| compound | case | method | remark | O 1s XPS binding energy shift (initial-state approximation) referenced to the mean of all O sites in the defect-free film [eV] | O 1s binding energy shift in the initial-state approximation, relative to the same atom without the defect [eV] |
|---|---|---|---|---|---|
| amorphous In-Ga-Zn oxide (In:Ga:Zn = 2:1:3) | O atom (bonded to 2 In and 1 Zn; 3.05 Å from the defect) at interstitial H (charge +1; as a hydroxyl; nearest metals Zn at 2.4 Å, In at 2.5 Å, Zn at 2.7 Å, In at 2.7 Å and Ga at 3.0 Å) | r²SCAN | not checked against measurements; a learned potential made the glass; includes a lasting rearrangement of the glass; without the cell's charged background, about 0.2 eV higher per unit of positive charge; with the core hole its sign may differ | -0.31 | 0.04 |